{"formula": "GeAs2Se4", "sg": "No. 166", "xc": "r2SCAN+rVV10", "formation energy of a surface Se vacancy [eV]": 1.55}